1. In0.125Al0.8125Ga0.0625N/GaN interface, pseudomorphic on GaN(0001): HSE06 + SOC Ec(second layer) - Ec(first layer) -0.566 eV, calculated band gap of the first layer 4.217 eV, calculated band gap of the second layer 3.223 eV